Calculated properties

YS2 [C2/m] by r2SCAN → net spin moment 0.00 μ_B/atom
Ti4MgN2 [Cmcm] by r2SCAN (remark: the magnetic order is undecided) → net spin moment 0.00 μ_B/atom
CsSH [I4/m] by r2SCAN → net spin moment 0.00 μ_B/atom
Sr2Ni5Zn5 [Cmmm] by r2SCAN → net spin moment 0.00 μ_B/atom
InSc3O6 [Cmc21] by r2SCAN → net spin moment 0.00 μ_B/atom
AlCo2Si [Fm-3m] by r2SCAN → net spin moment 0.31 μ_B/atom
TlInS2-III [P63/mmc] by r2SCAN → net spin moment 0.00 μ_B/atom
Sr3GeO5 [I4cm] by HSE06 → net spin moment 0.00 μ_B/atom
Fe7V6 [R-3m] by r2SCAN → net spin moment 0.61 μ_B/atom
CuBiAg2Te4 [I-42m] by r2SCAN+rVV10 → net spin moment 0.00 μ_B/atom
Ni3Te2 [P21/m] by r2SCAN+rVV10 → net spin moment 0.06 μ_B/atom
InZn3CuS5 [P1] by r2SCANh → net spin moment 0.00 μ_B/atom
AlNaTe2 [I4/mcm] by r2SCAN → net spin moment 0.00 μ_B/atom
stannite Cu2ZnSiS4 [I-42m] by HSE06 → net spin moment 0.00 μ_B/atom
Al2Zn2S5 [P21] by HSE06 → net spin moment 0.00 μ_B/atom
In8Co [I422] by r2SCAN → net spin moment 0.06 μ_B/atom
VMnLiF6 [P321] by r2SCAN+U → net spin moment 0.48 μ_B/atom
Mo2K3Br9 [P63/m] by r2SCAN+U+rVV10 → net spin moment 0.00 μ_B/atom
GaBaGe [P63/mmc] by rev-vdW-DF2 → net spin moment 0.00 μ_B/atom
Zr2TaTe6 [C2/m] by r2SCAN → net spin moment 0.00 μ_B/atom
Al4Zn2Sr [Cmmm] by r2SCAN+rVV10 → net spin moment 0.00 μ_B/atom
ZnAg3Ba4 [Pmm2] by r2SCAN+rVV10 → net spin moment 0.00 μ_B/atom
VMg2Br6 [C2/m] by r2SCAN+U+rVV10 → net spin moment 0.00 μ_B/atom
PtRuGd2 [P4/mmm] by r2SCAN+rVV10 → net spin moment 3.50 μ_B/atom